Calculated properties

## hexagonal hafnium(0001)/tetragonal Zr2Ni(101)
r2SCAN+rVV10 results
ideal work of separation (W_sep): 3.41 J m-2
shortest distance across the interface: 2.54 Å
contact potential difference: 0.98 eV

## Fd-3m SrPd2(100) on C2/c Cu6Sn5(001)
r2SCAN+rVV10 results
ideal work of separation (W_sep): 2.36 J m-2
shortest distance across the interface: 2.43 Å
contact potential difference: -0.63 eV

## CuPd(110)–niobium carbide (001) (rock salt structure) interface
r2SCAN+rVV10 results
separation work: 2.73 J m-2
metal–substrate work of adhesion Wa (not exceeding 2σ_metal): 2.73 J m-2
wetting angle: 67 degrees
interfacial spacing d: 2.19 Å

## monoclinic yttrium orthosilicate (10-1)/cubic YNiBi(100)
r2SCAN+rVV10 results
ideal work of separation (W_sep): 1.38 J m-2
shortest distance across the interface: 1.86 Å
interface dipole barrier: -1.27 eV

## trigonal Co2AlSi2(0001)/orthorhombic Pt3Ge2(100)
r2SCAN+rVV10 results
ideal work of separation (W_sep): 3.42 J m-2
shortest distance across the interface: 2.35 Å
contact potential difference: 0.04 eV

## cubic yttrium nitride (100)/tetragonal Ba2HfS4(001)
r2SCAN+rVV10 results
ideal work of separation (W_sep): 0.54 J m-2
shortest distance across the interface: 3.08 Å
interface dipole barrier: 0.21 eV

## cubic ruthenium disulfide (100)/hexagonal copper aluminum oxide (10-10)
r2SCAN+rVV10 results
ideal work of separation (W_sep): 0.48 J m-2
shortest distance across the interface: 2.41 Å
interface dipole barrier: 0.15 eV

## silver(001)–aluminum fluoride (10−10) (rhombohedral trifluoride structure) interface
r2SCAN+rVV10 results
remark: this method failed a lab check: a work of adhesion's change between two substrates
separation work: 0.22 J m-2
metal–substrate work of adhesion Wa (not exceeding 2σ_metal): 0.22 J m-2
wetting angle: 146 degrees

## cubic platinum(111)/orthorhombic barium zinc oxysulfide (010)
r2SCAN+rVV10 results
remark: this method failed a lab check: work of separation
ideal work of separation (W_sep): 1.36 J m-2

## P212121 BaSiO3(001) on P21212 As2SO6(001)
r2SCAN+rVV10 results
ideal work of separation (W_sep): 0.42 J m-2
shortest distance across the interface: 2.17 Å
interface dipole barrier: -1.35 eV

## Fm-3m ZrN(100) on R-3m YOF(0001)
r2SCAN+rVV10 results
remark: this method failed a lab check: work of separation
ideal work of separation (W_sep): 0.90 J m-2

## P21 Te2O5(001) on Fm-3m CsH(100)
r2SCAN+rVV10 results
ideal work of separation (W_sep): 1.16 J m-2
shortest distance across the interface: 1.71 Å
interface dipole barrier: 4.04 eV

## Pmmn TaNi3(100) on Fm-3m Cu(111)
r2SCAN+rVV10 results
ideal work of separation (W_sep): 4.35 J m-2
shortest distance across the interface: 2.50 Å
contact potential difference: 0.02 eV

## I-42d SiO2(110) on P63mc InN(10-10)
r2SCAN+rVV10 results
ideal work of separation (W_sep): 1.54 J m-2
shortest distance across the interface: 1.72 Å
interface dipole barrier: 0.35 eV

## rhombohedral SrSn2As2(0001)/tetragonal copper tungsten sulfide (001)
r2SCAN+rVV10 results
remark: this method failed a lab check: work of separation
ideal work of separation (W_sep): 0.31 J m-2

## orthorhombic barium titanate (100)/tetragonal zinc phosphide (001)
r2SCAN+rVV10 results
ideal work of separation (W_sep): 0.95 J m-2
shortest distance across the interface: 1.95 Å
interface dipole barrier: -2.32 eV

## tetragonal zirconia(001)/monoclinic tantalum oxynitride (100)
r2SCAN+rVV10 results
ideal work of separation (W_sep): 3.09 J m-2
shortest distance across the interface: 2.03 Å
interface dipole barrier: -0.71 eV

## niobium(110)–yttrium fluoride (010) (β-YF3 structure) interface
r2SCAN+rVV10 results
remark: this method failed a lab check: a work of adhesion's change between two substrates
separation work: 0.70 J m-2
metal–substrate work of adhesion Wa (not exceeding 2σ_metal): 0.70 J m-2
wetting angle: 136 degrees

## tetragonal BaHfN2(001)/rhombohedral strontium cyanamide (01-12)
r2SCAN+rVV10 results
ideal work of separation (W_sep): 0.71 J m-2
shortest distance across the interface: 2.74 Å
interface dipole barrier: -0.94 eV

## cubic copper(110)/cubic boron phosphide (110)
r2SCAN+rVV10 results
remark: this method failed a lab check: work of separation
ideal work of separation (W_sep): 2.35 J m-2

## gallium selenide (0001) (P-6m2)/rhombohedral molybdenum disulfide (0001)
r2SCAN+rVV10 results
ideal work of separation (W_sep): 0.27 J m-2
shortest distance across the interface: 3.54 Å
interface dipole barrier: -0.08 eV

## NiAl(110) on TiSi2(010) (C49 structure)
r2SCAN+rVV10 results
remark: this method failed its lab check
separation work: 2.94 J m-2
metal–substrate work of adhesion Wa (not exceeding 2σ_metal): 2.94 J m-2
wetting angle: 62 degrees

## P63/mmc Ru(0001) on Fddd RuGa2(001)
r2SCAN+rVV10 results
remark: this method failed a lab check: work of separation
ideal work of separation (W_sep): 4.82 J m-2

## cubic iridium(111)/cubic YMg(111)
r2SCAN+rVV10 results
ideal work of separation (W_sep): 4.23 J m-2
shortest distance across the interface: 2.72 Å
contact potential difference: 2.86 eV

## thallium(0001)–diplatinum silicide (100) (ThH2 structure) interface
r2SCAN+rVV10 results
separation work: 1.82 J m-2
metal–substrate work of adhesion Wa (not exceeding 2σ_metal): 0.94 J m-2
wetting angle: 0 degrees
interfacial spacing d: 2.46 Å

## orthorhombic Ti9Se2(100)/cubic dysprosium oxide (110)
r2SCAN+rVV10 results
remark: this method failed a lab check: work of separation
ideal work of separation (W_sep): 2.06 J m-2

## cubic PdGa(110)/hexagonal PtSn(10-10)
r2SCAN+rVV10 results
ideal work of separation (W_sep): 2.27 J m-2
shortest distance across the interface: 2.49 Å
contact potential difference: 0.33 eV

## cubic niobium(110)/cubic ThNiSn(110)
r2SCAN+rVV10 results
remark: this method failed a lab check: work of separation
ideal work of separation (W_sep): 3.35 J m-2

## P-1 In4Sn3O12(01-1) on Fm-3m HfO2(111)
r2SCAN+rVV10 results
ideal work of separation (W_sep): 2.34 J m-2
shortest distance across the interface: 2.04 Å
interface dipole barrier: -0.20 eV

## orthorhombic ZrGeTe4(010)/tetragonal AgYTe2(100)
r2SCAN+rVV10 results
ideal work of separation (W_sep): 0.13 J m-2
shortest distance across the interface: 3.59 Å
interface dipole barrier: -0.01 eV

## tetragonal CdZnTe2(100) [zincblende (110)]/trigonal praseodymium oxyselenide (0001)
r2SCAN+rVV10 results
ideal work of separation (W_sep): 0.35 J m-2
shortest distance across the interface: 2.26 Å
interface dipole barrier: 0.79 eV

## orthorhombic CaTi2O4(001)/orthorhombic indium monosulfide (010)
r2SCAN+rVV10 results
remark: this method failed a lab check: work of separation
ideal work of separation (W_sep): 1.85 J m-2